Calculated properties

r2SCAN predicts that orthorhombic Eu3In2O7 in Cmc21, no. 36 has a Eu 5d PDOS at E_F (states/eV/Eu atom) of 0.025, a Eu 4f PDOS at E_F (states/eV/Eu atom) of 3.72, an In 5s PDOS at E_F (states/eV/In atom) of 0.005, an In 5p PDOS at E_F (states/eV/In atom) of 0.005 and an O 2p PDOS at E_F (states/eV/O atom) of 0.089. r2SCAN+rVV10 gives Ge(IO3)4 in P-1 an E above hull of 20 meV/atom, a cohesive energy per atom of 3.15 eV per atom, a ρ_calc of 5.24 g cm⁻³ and a ΔE_f with SOC of -0.539 eV per atom.